Simulation summary

clean, 2×1-reconstructed (001) face of silicon, band of the As-H stretch of AsH2 bonded to Si (the lower in wavenumber of 2 such; one mode per cell) at the reacting site after the step AsH3(g) → AsH2* + H* (at the two atoms of one dimer (bare Si and bare Sn)), in-plane cell area of 2.4 nm² / rev-vdW-DF2 (remark: the product may have lower forms) / harmonic vibrational wavenumber ν̃ 1973 cm⁻¹